formula & space group & case & functional & quadrupole coupling constant C$_{Q}$(²⁷Al) [MHz] & integrated spin magnetization in the atom's Voronoi volume [electrons] \\
\hline
AlN & - & Hf$_{Al}$–Hf$_{Al}$, charge +1, spin 1/2, about Cs symmetry, nucleus: Al with 4 N at 1.88 to 1.89 Å, 3.19 Å from the atom with the most spin, mean of 2 alike & DD-PBE0 on HSE06 geometries & 2.57 & 0.004 \\
α-Al2O3 & R-3c & Be on Al's site, charge 0, spin 1/2, about C1 symmetry, nucleus: Al with 6 O at 1.85 to 1.96 Å, 1.9 Å from the atom with the most spin & DD-PBE0 on HSE06 geometries & -2.62 & -0.005 \\